Simulation summary

When Pt2Cu3Au3 (P2/m) is calculated with SCAN (remark: doubtful: it includes the strain energy of another functional's geometry), the E_form is -0.07 eV/atom.
When Hf2VWNi2Si6 (Cm) is calculated with DFT-r2SCAN, the E_form is -0.40 eV/atom.
When ordered Cd0.6Zn0.4S (I-4m2) is calculated with DFT (LDA), the E_form is -0.75 eV/atom.
We ran AM05 on AgYIn2I6 (R3) (remark: doubtful: it includes the strain energy of another functional's geometry) and found that its E_form is -0.82 eV/atom.